Computed values

Calculations on rhombohedral lithium niobate (LiNbO₃) (No. 161) (LiNbO₃-type, uniaxial strain perpendicular to (101̄0), lateral lattice parameters fixed) with HSE06 on r²SCAN geometries (remark: on a coarse k-mesh that may miss the band edges) yield a band gap (at r2SCAN's highest stress) of 4.56 eV.
Calculations on a free-standing (001) slab of polar orthorhombic (Pca21) HfO₂ with 6 cation layers (bulk P ∥ c, 1×2 cell, 2 × [OH⁻(ads) on the +P face, H⁺(ads) on the −P face] + 2 Sc_Hf + 1 V_O per 52 Å² cell, central layers doped) with r²SCAN+rVV10 (remark: not checked against measurements; sensitive to the arrangement of H; the k-mesh can miss a band edge) yield an ionisation energy (polarization's positive face) of 6.70 eV, an ionisation energy (polarization's negative face) of 7.08 eV, an electron affinity (polarization's positive face) of 2.36 eV, an electron affinity (polarization's negative face) of 2.74 eV and a computed band gap (counting any surface states) of 4.34 eV.